Computed values

When InLa2Si2 (Immm, No. 71) is calculated with HSE03+SOC, the density of states N(E) averaged over approximately EF ± 0.2 eV is 0.503 states/eV per atom.
When Mo2Si (I4/mmm) is calculated with LDA, the density of states N(E) averaged over approximately EF ± 0.2 eV is 0.596 states/eV per atom and the average electron speed at the Fermi level is 4.418 10⁵ m/s.
When 2H-NbS2 (P63/mmc) (+4.5% shear strain between [1-100] and [0001]) is calculated with r2SCAN+D3(BJ), the density of states N(E) averaged over approximately EF ± 0.2 eV is 0.889 states/eV per atom, the strain energy per atom is 1.874 meV atom⁻¹ and the shear stress σs is 0.647 GPa.
When GaNbZrC (P-6m2, No. 187) is calculated with GGA-PBEsol, the density of states N(E) averaged over approximately EF ± 0.2 eV is 0.341 states/eV per atom, the G_Hill is 97.67 GPa, the aggregate Young's modulus Y (VRH) is 244.9 GPa, the C11 is 288.9 GPa, the C12 is 105.9 GPa and the C13 is 111.5 GPa.
We ran r2SCAN+SOC on CoRuBaAs2 (I-4m2, No. 119) and found that its density of states N(E) averaged over approximately EF ± 0.2 eV is 0.427 states/eV per atom.
We ran r2SCAN+SOC on Pd2Nb (Immm, No. 71) (at 4 GPa) and found that its density of states N(E) averaged over approximately EF ± 0.2 eV is 0.579 states/eV per atom and its average electron speed at the Fermi level is 5.797 10⁵ m/s.
When Al4NiLaGe2 (R-3m, No. 166) (+2% biaxial strain in the (0001) plane) is calculated with WC, the density of states N(E) averaged over approximately EF ± 0.2 eV is 0.254 states/eV per atom.
When ZrYF6 (Fm-3m, No. 225) (on the lattice of ScZrF6) is calculated with LDA, the density of states N(E) averaged over approximately EF ± 0.2 eV is 0.559 states/eV per atom.
We ran r²SCAN on Pt2AgZn (Pmmm) and found that its density of states N(E) averaged over approximately EF ± 0.2 eV is 0.317 states/eV per atom, its average electron speed at the Fermi level is 8.616 10⁵ m/s, its isotropically averaged Drude plasma energy is 6.904 eV and its (ρλ)_avg over directions is 10.06 10⁻¹⁶ Ω m².
When Ti6SiSn2 (P-62m, No. 189) is calculated with HSE06, the density of states N(E) averaged over approximately EF ± 0.2 eV is 0.369 states/eV per atom.
When PdPtCo2Si2 (P4mm, No. 99) (+2.25% uniaxial strain along [110], other dimensions held) is calculated with r²SCAN, the density of states N(E) averaged over approximately EF ± 0.2 eV is 0.698 states/eV per atom, the strain energy per atom is 6.160 meV atom⁻¹ and the uniaxial stress σ (positive in tension) is 6.794 GPa.
We ran rMS-RPBEl on Sn4NiPd2 (R-3m, No. 166) and found that its density of states N(E) averaged over approximately EF ± 0.2 eV is 0.365 states/eV per atom.
When AlRhCo2 (P4/mmm, No. 123) is calculated with HSE06, the density of states N(E) averaged over approximately EF ± 0.2 eV is 0.364 states/eV per atom, the spin polarization near EF is -44.25 % and the largest local magnetic moment (spin contribution) is 2.061 μB.
We ran vdW-DF3-opt1 on Ga2Ta4CN (P-3m1, No. 164) and found that its density of states N(E) averaged over approximately EF ± 0.2 eV is 0.332 states/eV per atom.
We ran rev-vdW-DF2 on RuRh2Zn (P4/mmm) and found that its density of states N(E) averaged over approximately EF ± 0.2 eV is 0.696 states/eV per atom and its average electron speed at the Fermi level is 4.407 10⁵ m/s.
We ran revTPSS on Hf3Si2 (P4/mbm) (-0.5% biaxial strain in the (001) plane) and found that its density of states N(E) averaged over approximately EF ± 0.2 eV is 0.699 states/eV per atom.